{"formula": "AlGaScN₃", "sg": "No. 44", "xc": "r²SCAN+rVV10", "electron effective mass [m0]": 0.51}
{"formula": "sodium chromite", "sg": "No. 12", "case": "-3% biaxial strain in the (001) plane", "xc": "PBEsol", "remark": "doubtful", "electron effective mass [m0]": 1.66}
{"formula": "TaScBa₂O₆", "sg": "No. 123", "xc": "PBEsol", "remark": "doubtful", "electron effective mass [m0]": 0.43}
{"formula": "anti-Ruddlesden-Popper Ca₄P₂O", "case": "+2.25% biaxial strain in the (110) plane, other dimensions held", "xc": "PBE", "electron effective mass [m0]": 0.29}